Calculations on interstitial B in zinc-blende boron nitride (charge 0, spin 1/2, about C2v symmetry, nucleus: B with 4 N at 1.54 to 1.58 Å, 2.43 Å from the atom with the most spin, mean of 2 alike) with HSE yield a C_Q(¹¹B) of -0.25 MHz, a quadrupole asymmetry parameter of 0.72, a ∫(ρ↑ − ρ↓) dV over the atom's Voronoi cell of 0.001 electrons and a s contribution to the site's PAW-sphere spin magnetisation of 0.001 electrons.